Task: estimate the optB88-vdW//rev-vdW-DF2 result for O3* → O2* + O* on Rh(211) with 1.7 hfac ligands per nm² preadsorbed (1.78 nm² cell, hfac: hexafluoroacetylacetonate) (remark: the same calculation in rev-vdW-DF2 missed its lab check on clean surfaces' barriers; it may split as it lands; the layer has a lower arrangement that the search missed; the search may have missed a lower arrangement of the layer).
Answer: E_TS − E_IS, with the adsorbed reactant as initial state 0.00 eV

Q: What does optB88-vdW//rev-vdW-DF2 give for cyclo[C(CH3)(SiI3)CHCHCHCH]* → (MeCp)* + SiI3* on the Si-terminated ZrSi2(021) surface (axes c < a < b) (remark: the same calculation in rev-vdW-DF2 missed its lab check)?
A: The E_TS − E_IS, with the adsorbed reactant as initial state is 0.95 eV and the transition-state energy referenced to the vapor-phase reactant is -0.36 eV.

Task: estimate the rev-vdW-DF2 result for the elementary step Ta(CH3O)5(NH)* → Ta(CH3OH)(CH3O)4N* on the N termination of ε-TaN(10-11) (remark: this method missed its lab check).
Answer: E_TS − E_IS, with the adsorbed reactant as initial state 1.14 eV

Q: What does optB88-vdW//rev-vdW-DF2 give for the surface reaction SiH2Cl2(a) → SiH2Cl(a) + Cl(a) on the Si termination of NiSi2(111) in the presence of 15.6 preadsorbed Si atoms per nm² (surface cell area 1.15 nm²) (remark: the same calculation in rev-vdW-DF2 missed its lab check on clean surfaces' barriers)?
A: The E_TS − E_IS, with the adsorbed reactant as initial state is 0.60 eV, the transition-state energy referenced to the vapor-phase reactant is 0.21 eV and the transition-state energy relative to that on the clean surface, both referenced to the gas phase is 0.05 eV.

Q: What does r2SCAN+rVV10//rev-vdW-DF2 give for HCOOH(ads) → CHOH(ads) + O(ads) on chd-precovered (1.9 nm⁻²) Ru(0001) (1.59 nm² cell, chd: 1,3-cyclohexadiene) (remark: the same calculation in rev-vdW-DF2 missed its lab check on clean surfaces' barriers)?
A: The E_TS − E_IS, with the adsorbed reactant as initial state is 0.60 eV.

Task: estimate the rev-vdW-DF2 result for the elementary step N(CH3)2* → CH3NCH2* + H* on the Al/Cu-terminated θ-CuAl2(101) surface (remark: this method missed its lab check).
Answer: E_TS − E_IS, with the adsorbed reactant as initial state 1.55 eV

Task: estimate the r2SCAN+rVV10//rev-vdW-DF2 result for the reaction Al(CH3)3* → Al(CH3)2* + CH3* on Al/Ni-terminated NiAl(110) precovered with 2.4 dmap per nm² (1.64 nm² cell, dmap: 1-dimethylamino-2-propoxide) (remark: the same calculation in rev-vdW-DF2 missed its lab check on clean surfaces' barriers; the layer has a lower arrangement that the search missed; the saddle has no imaginary mode on a rigid slab).
Answer: E_TS − E_IS, with the adsorbed reactant as initial state 0.08 eV

Task: estimate the r2SCAN+rVV10//rev-vdW-DF2 result for SiH(CH3)3(ads) → Si(CH3)3(ads) + H(ads) on Ir(111) at a Si precoverage of 7.8 nm⁻² (surface cell area 1.03 nm²) (remark: the same calculation in rev-vdW-DF2 missed its lab check on clean surfaces' barriers).
Answer: E_TS − E_IS, with the adsorbed reactant as initial state 0.17 eV and transition-state energy referenced to the vapor-phase reactant -0.26 eV

Q: What does optB88-vdW//rev-vdW-DF2 give for the reaction Hf(N(CH3)2)4* → Hf(N(CH3)2)3* + N(CH3)2* on Si-terminated HfSi(210) (axes b < c < a) (remark: the same calculation in rev-vdW-DF2 missed its lab check)?
A: The E_TS − E_IS, with the adsorbed reactant as initial state is 0.44 eV and the transition-state energy referenced to the vapor-phase reactant is -2.44 eV.

Q: What does RPBE//rev-vdW-DF2 give for the reaction Hf(CH3O)(MeCp)2(CH3)(NH3)* → Hf(CH3O)(MeCp)2(NH3)* + CH3* on Hf/N-terminated HfN(100)?
A: The E_TS − E_IS, with the adsorbed reactant as initial state is 1.36 eV.

Task: estimate the r2SCAN+rVV10//rev-vdW-DF2 result for the decomposition of surface-bound CH2OH to surface-bound CH2 and OH on aluminum-terminated Ni2Al3(10-11) (remark: the same calculation in rev-vdW-DF2 missed its lab check).
Answer: E_TS − E_IS, with the adsorbed reactant as initial state 0.61 eV

Task: estimate the rev-vdW-DF2 result for the loss of one H atom from adsorbed CH3CH2CH2 to the Co/Si-terminated CoSi2(110) surface, leaving CH3CHCH2* and H* (remark: this method missed its lab check).
Answer: E_TS − E_IS, with the adsorbed reactant as initial state 0.69 eV

Q: What does RPBE//rev-vdW-DF2 give for the reaction Ru(EtCp)2* → Ru(cyclo[C(CHCH3)CHCHCHCH])(EtCp)* + H* on Al-terminated RuAl(100) precovered with 2.5 CH3 per nm² (surface cell area 1.61 nm²) (remark: the reactant is unbound in this method, so this means little)?
A: The E_TS − E_IS, with the adsorbed reactant as initial state is 1.64 eV.

Q: What does r2SCAN+rVV10//rev-vdW-DF2 give for (CH3)2NNH2(ads) → CH3N(CH2)NH2(ads) + H(ads) on Mo(110) at a Cl precoverage of 8.0 nm⁻² (surface cell area 1.12 nm²) (remark: the same calculation in rev-vdW-DF2 missed its lab check on clean surfaces' barriers; the layer rearranges into a higher form than its reference, and a lower one may exist; the barrier may be too high, as the path starts above the reactants' lowest state)?
A: The E_TS − E_IS, with the adsorbed reactant as initial state is 1.03 eV.

Task: estimate the RPBE//rev-vdW-DF2 result for the reaction NiCp(NO)* → Ni(Cp)* + NO* on Ni-terminated δ-Ni2Si(100) (axes b < a < c) precovered with 22.9 Ni per nm² (surface cell area 1.05 nm²) (remark: the barrier may be too high, as the path starts above the reactants' lowest state; the program warned about an electronic state; only an estimate, as no saddle converged).
Answer: E_TS − E_IS, with the adsorbed reactant as initial state 0.67 eV, transition-state energy referenced to the vapor-phase reactant -1.16 eV and transition-state energy relative to that on the clean surface, both referenced to the gas phase -0.27 eV

Task: estimate the r2SCAN+rVV10//rev-vdW-DF2 result for the reaction Ti(CH3CH(CH3)O)4* → Ti(CH3CH(CH3)O)3* + CH3CH(CH3)O* on Si-terminated C54-TiSi2(111) precovered with 2.8 CH3CH(CH3)O per nm² (surface cell area 1.82 nm²) (remark: the same calculation in rev-vdW-DF2 missed its lab check on clean surfaces' barriers; the surface itself rearranges; the search may have missed a lower arrangement of the layer).
Answer: E_TS − E_IS, with the adsorbed reactant as initial state 1.26 eV and transition-state energy referenced to the vapor-phase reactant 0.22 eV

Task: estimate the r2SCAN+rVV10//rev-vdW-DF2 result for the reaction CH3CH2I* → CH3CHI* + H* on Ni(111) (remark: the same calculation in rev-vdW-DF2 missed its lab check; the path may rise further; only an estimate, as no saddle converged; a reactant or product has no intact minimum; further bonds break past the saddle).
Answer: E_TS − E_IS, with the adsorbed reactant as initial state 0.25 eV and transition-state energy referenced to the vapor-phase reactant -0.93 eV

Task: estimate the optB88-vdW//rev-vdW-DF2 result for Si2H6* → 2 SiH3* on Si-terminated NbSi2(10-12) with 3.9 N(CH3)2/nm² preadsorbed (surface cell area 1.53 nm²) (remark: the same calculation in rev-vdW-DF2 missed its lab check on clean surfaces' barriers; the layer rearranges into a higher form than its reference, and a lower one may exist; an adsorbed state may be short-lived; an earlier saddle may be higher).
Answer: E_TS − E_IS, with the adsorbed reactant as initial state 0.33 eV

Q: What does optB88-vdW//rev-vdW-DF2 give for the reaction Si3H8* → SiH3SiH2* + SiH3* on Si-terminated IrSi(011) (axes b < a < c) precovered with 7.6 Si per nm² (surface cell area 1.57 nm²) (remark: the same calculation in rev-vdW-DF2 missed its lab check on clean surfaces' barriers)?
A: The E_TS − E_IS, with the adsorbed reactant as initial state is 0.75 eV, the E_a of the reverse step, with the products adsorbed apart as the reference is 1.86 eV and the transition-state energy referenced to the vapor-phase reactant is 0.07 eV.

Task: estimate the RPBE//rev-vdW-DF2 result for the reaction CH3C(CH)CH3* → CH3CCH3* + CH* on Mo/Si-terminated tetragonal MoSi2(110) (remark: the barrier may be too low, as DFT didn't follow the whole path).
Answer: E_TS − E_IS, with the adsorbed reactant as initial state 0.56 eV

Task: estimate the RPBE//rev-vdW-DF2 result for the reaction Mo(N(CH3)2)2N* → Mo(N(CH3)2)2* + N* on Mo/N-terminated β-Mo2N(001).
Answer: E_TS − E_IS, with the adsorbed reactant as initial state 1.48 eV

Q: What does rev-vdW-DF2 give for dissociation of adsorbed CCHCHCC into adsorbed CHCHC and C2 on Al/Cu-terminated η2-CuAl(001) (axis setting b < c < a) (remark: this method missed its lab check)?
A: The E_TS − E_IS, with the adsorbed reactant as initial state is 1.68 eV.

Q: What does RPBE//rev-vdW-DF2 give for the CN–H bond-breaking step HCN* → CN* + H* on Al-terminated D023-ZrAl3(110)?
A: The E_TS − E_IS, with the adsorbed reactant as initial state is 1.10 eV and the transition-state energy referenced to the vapor-phase reactant is -0.02 eV.

Task: estimate the optB88-vdW//rev-vdW-DF2 result for CH3CN* → CH2CN* + H* on Al-precovered Al/Co-terminated CoAl(110) (14.3 Al/nm²) (surface cell area 0.91 nm²) (remark: the same calculation in rev-vdW-DF2 missed its lab check on clean surfaces' barriers).
Answer: E_TS − E_IS, with the adsorbed reactant as initial state 0.96 eV, E_a of the reverse step, with the products adsorbed apart as the reference 1.36 eV, transition-state energy referenced to the vapor-phase reactant -0.48 eV and transition-state energy relative to that on the clean surface, both referenced to the gas phase 0.09 eV

Task: estimate the optB88-vdW//rev-vdW-DF2 result for the decomposition of surface-bound SiF3N(CH3)2 to surface-bound N(CH3)2 and SiF3 on silicon-terminated Mo5Si3(110) (remark: the same calculation in rev-vdW-DF2 missed its lab check; DFT didn't follow the whole path).
Answer: E_TS − E_IS, with the adsorbed reactant as initial state 0.41 eV and transition-state energy referenced to the vapor-phase reactant -0.18 eV

Task: estimate the optB88-vdW//rev-vdW-DF2 result for the reaction Si3H8* → SiH3SiH2* + SiH3* on Si-terminated PtSi(011) (axes b < a < c) precovered with 3.8 CH2CHCH2 per nm² (1.58 nm² cell) (remark: the same calculation in rev-vdW-DF2 missed its lab check on clean surfaces' barriers; the layer rearranges into a higher form than its reference, and a lower one may exist; a lower path, on which other bonds change too, may exist).
Answer: E_TS − E_IS, with the adsorbed reactant as initial state 2.19 eV, E_a of the reverse step, with the products adsorbed apart as the reference 3.21 eV and transition-state energy referenced to the vapor-phase reactant 1.54 eV

Q: What does RPBE//rev-vdW-DF2 give for SiHCl3* → SiCl3* + H* on O-precovered, Si-terminated Mo3Si(110) (16.3 O/nm²) (surface cell area 1.35 nm²) (remark: the surface itself rearranges; the layer rearranges into a lower form than its reference; counts from the reactant's rearranged layer; the top may be too high, as its layer is in a higher form than the reactant's; the search may have missed a lower arrangement of the layer; may include a further rebuilding of the surface; only an estimate, as no saddle converged; the reactant is unbound in this method, so this means little)?
A: The E_TS − E_IS, with the adsorbed reactant as initial state is 1.48 eV.

Task: estimate the optB88-vdW//rev-vdW-DF2 result for the reaction Al(C2H5)3* → Al(C2H5)2* + C2H5* on Al/Rh-terminated RhAl(110) precovered with 4.0 C2H5 per nm² (1.01 nm² cell) (remark: the same calculation in rev-vdW-DF2 missed its lab check on clean surfaces' barriers; it may split as it lands; the barrier may be too high, as the path starts above the reactants' lowest state; the layer rearranges into a higher form than its reference, and a lower one may exist; the saddle is mainly another motion than the bond's breaking).
Answer: E_TS − E_IS, with the adsorbed reactant as initial state 0.79 eV